DFT results

## CdZnGe2Sb4 (I-4)
r²SCAN+rVV10 results
density: 5.69 g/cm³
energy above competing phases: 42 meV/atom
cohesive energy: 2.79 eV/atom

## (110)-oriented beta-NaFeO2-type zinc germanium dinitride surface
r²SCAN+rVV10 results
surface energy: 2.0 J/m2

## AgHg2InTe4 (I-42m, tetragonal)
HSE results
calculated least direct gap: 0.48 eV
calculated band gap with spin-orbit coupling: 0.20 eV

## BaCa2O3 (P-3m1, trigonal)
r²SCAN results
remark: without LO-TO splitting
highest zone-center phonon frequency: 490 cm-1